Na3AgGe2S6 in P1, #1 by AM05 (remark: doubtful: it includes the strain energy of another functional's geometry) -> energy of mixing from Ag2GeS3 and Na2GeS3 in the Cmc21 structure 11.59 meV/atom